Computed values

| formula | symmetry | system | method | remark | result |
|---|---|---|---|---|---|
| NiLaP | I4₁md, No. 109 | cell parameters taken from LaNiAs | r2SCAN | without LO-TO splitting | highest-frequency Γ mode without LO–TO splitting 267 cm⁻¹ |
| Mn₂GeTe₄ | I4̄2m, No. 121 | - | r2SCAN | doubtful: it relaxed to a cell whose proportions differ from the given one's by over 8% | lowest zone-centre optic mode frequency (negative when imaginary) 45.23 cm⁻¹ |
| AlInAg₂Cu₂Zr₂ | P4̄m2, No. 115 | - | MACE-MPA-0 (machine-learned potential) | - | V/N 17 A^3/atom |
| 1T-TiSe₂ | - | - | HSE12+SOC | - | density of states N(E) averaged over approximately E_F ± 0.4 eV 0.145 states/eV per atom |
| Hf2ZrRh | P4/mmm | -0.8% uniaxial strain along [110] | rVV10 | - | density of states N(E) averaged over approximately E_F ± 0.2 eV 0.982 states/eV per atom; mean Fermi velocity ⟨v_F⟩ 3.338 10⁵ m/s; E(ε) − E(0) 0.522 meV atom⁻¹; axial stress under uniaxial loading (tensile positive) -0.999 GPa |
| Ti₄BN₃ | Pm3̄m, No. 221 | cell parameters taken from Hf₄BN₃ | r2SCAN+SOC | - | density of states N(E) averaged over approximately E_F ± 0.2 eV 0.443 states/eV per atom |
| Ir₃RbCs₂S₆ | Cm, No. 8 | - | PBEsol | - | mean electronic dielectric constant ε_∞ 9.374; long-wavelength index of refraction (isotropic average) 3.062 |
| MgBi2HfO6 | R3 | +4.5% shear strain between [11-20] and [0001] | HSE06 | doubtful: the k-points may have missed a band edge, or a crossing of bands | calculated band-gap energy 4.4 eV |
| Hf₂CCd | R3m, No. 160 | - | LDA | - | V/N 17 A^3/atom |
| Mg3Hf2TiIr3Al3 | Imm2 | - | PBEsol | - | formation energy from the elements -0.6 eV per atom |
| MoNb₂Si₆ | C222, No. 21 | - | PET-OMAD-S (machine-learned potential) | - | polycrystalline shear modulus in the Voigt-Reuss-Hill approximation 122.5 GPa; Young's modulus E in the Hill approximation 297.3 GPa; Voigt-Reuss-Hill Poisson ratio ν_VRH 0.214; aggregate compressional wave velocity V_P 7.525 km s⁻¹; isotropic aggregate V_S 4.541 km s⁻¹; Debye temperature from elastic constants 620.4 K |
| CaLa2Te3 | P-3m1 | +3.6% shear strain between [0001] and [1-100] | PBEsol | without LO-TO splitting | highest-frequency Γ mode without LO–TO splitting 194 cm⁻¹ |
| WSTe | P-3m1 | - | rVV10 | - | V/N 22 A^3/atom |
| SnAu₄Zn₃ | Im3̄m, No. 229 | - | PET-OMat-S (machine-learned potential) | doubtful: the cell is unstable against strain in DFT | compression modulus 86 GPa |
| ZnAg₂Br₄ | I4̄, No. 82 | - | LDA | - | V/N 26 A^3/atom |
| In₂Al₂PAsSb₂ | Fmm2, No. 42 | - | LDA | - | V/N 27 A^3/atom |